Computed values

Within r2SCAN meta-GGA, the (010) surface of Ru$_{4}$MnTa$_{3}$ (space group Pmmm) (outermost layer Ta$_{2}$Ru$_{2}$, subsurface TaMnRu$_{2}$ and, on the other side, outermost layer TaMnRu$_{2}$, subsurface Ta$_{2}$Ru$_{2}$) is found to have an avg. surface energy γ$_{s}$ of 2.47 J m-2 and a mean direction-averaged surface stress (tensile positive) of 4.1 N/m.